Calculations on H substituting for O (site 4 of 5) in Sr2Ta2O7 [Cmcm] (1 in 28) with DFT (PBEsol) yield a substitution energy of 4.9 eV.
With MS1, we obtain for Mn substituting for Mg in rock-salt MgSe [Fm-3m] (1 in 27) (remark: doubtful: it includes the strain energy of another functional's geometry) a substitution energy of 1.4 eV.
Calculations on a $\mathrm{Zr_{Hf}}$ center (6-fold site) in Ti2Ni-type RhHf$_{2}$ (1 out of 16) with MACE-MPA-0 (machine-learned potential) yield a substitution energy of 0.2 eV.
Calculations on a $\mathrm{Cl_{O}}$ center in FeHfBa$_{2}$O$_{6}$ [Fm-3m] (1 out of 18) with r2SCAN meta-GGA (remark: doubtful: it includes the strain energy of another functional's geometry) yield a substitution energy of 0.6 eV.
With DFT-LDA, we obtain for a $\mathrm{S_{As}}$ center (site 2 of 2) in Al$_{5}$As$_{4}$Sb [Cm] (1 out of 12) (remark: doubtful: it includes the strain energy of another functional's geometry) a substitution energy of 0.0 eV.
With r2SCAN meta-GGA, we obtain for Fe substituting for Sn in CdSnPSb [I212121] (1 in 8) a substitution energy of 1.1 eV.
Calculations on In substituting for Nb in rhombohedral KNbO3 [R3m] (1 in 7) with r2SCAN meta-GGA yield a substitution energy of 8.3 eV.
Calculations on a $\mathrm{Pb_{Al}}$ center in Al$_{2}$CuRh [Fm-3m] (1 out of 16) with DFT-LDA yield a substitution energy of 2.8 eV.
Calculations on Cl substituting for Se (site 2 of 4) in TaWSe2Te2 [P3m1] (1 in 12) with MACE-MPA-0 (machine-learned potential) (remark: doubtful: it includes the strain energy of another functional's geometry) yield a substitution energy of -0.5 eV.
With r2SCAN+rVV10, we obtain for a $\mathrm{Cd_{Zn}}$ center in AlZnCu$_{4}$ [C2/m] (1 out of 6) a substitution energy of 0.7 eV.
Calculations on Cd substituting for Au (11-fold site) in Au4Ag7 [P-6m2] (1 in 16) with PET-MAD-S 1.6 (machine-learned potential) yield a substitution energy of -0.1 eV.
With r2SCAN meta-GGA, we obtain for a $\mathrm{Ga_{Au}}$ center (next to 3 In and 6 Lu) in InAuLu [P31m] (1 out of 9) (remark: doubtful) a substitution energy of 0.9 eV.